Computed values

formula  system  method  remark  Eth (thermochemical, 0 K) [eV]
gas-phase dissociative electron attachment e⁻ + Sn(O)Me2 → SnMe2 + O⁻  -  PBE0-D3(BJ)//ωB97X-D3(BJ)  not checked against measurements  2.18
gas-phase ion-pair formation e⁻ + OiPr → Me2CO⁺ + H⁻ + e⁻  parent molecule: isopropoxyl radical  PBE0-D3(BJ)//ωB97X-D3(BJ)  not checked against measurements  9.36
electron-induced heterolytic cleavage BHFCl → BFCl⁺ + H⁻ in the gas phase  -  B2GP-PLYP-D3(BJ)//ωB97X-D3(BJ)  not checked against measurements  11.79
gas-phase ion-pair formation e⁻ + SiCl(OMe)2 → Si(OMe)2⁺ + Cl⁻ + e⁻  -  ωB97M-V//ωB97X-D3(BJ)  not checked against measurements  7.61
dissociative electron attachment to gas-phase GaOI yielding GaI⁻ + O  -  B2GP-PLYP-D3(BJ)//ωB97X-D3(BJ)  not checked against measurements  2.86
the gas-phase dissociative ionization e⁻ + Ru(allyl)Cl(CO)3 → Ru(allyl)Cl(CO)2 + CO⁺ + 2 e⁻  -  PBE0-D3(BJ)//ωB97X-D3(BJ)  not checked against measurements  15.60
electron-induced heterolytic cleavage Si(O)H → SiH⁺ + O⁻ in the gas phase  -  CCSD(T)//ωB97X-D3(BJ)  not checked against measurements  12.49
dissociative electron capture by gaseous CH2FCHF2 to form atomic fluorine and CHF2CH2⁻ (a loose cluster of fragments)  parent molecule: 1,1,2-trifluoroethane  r²SCAN-D4//ωB97X-D3(BJ)  not checked against measurements  2.90
ion-pair production in the gas phase (e + AlH(NH3) → NH3⁺ + AlH⁻ + e)  -  r²SCAN-D4//ωB97X-D3(BJ)  not checked against measurements  10.11
gas-phase dissociative electron attachment e⁻ + nBuSH → CH2CH2SH + C2H5⁻  parent molecule: 1-butanethiol  PBE0-D3(BJ)//ωB97X-D3(BJ)  not checked against measurements  3.94
gas-phase ion-pair formation e⁻ + Ta(vinyl)Cl4 → Ta(vinyl)Cl3⁺ + Cl⁻ + e⁻  -  ωB97M-V//ωB97X-D3(BJ)  not checked against measurements  6.98
the gas-phase dissociative ionization e⁻ + ZnEt(SH) → Zn(SH)⁺ + C2H5 + 2 e⁻  -  ωB97M-V//ωB97X-D3(BJ)  not checked against measurements  10.99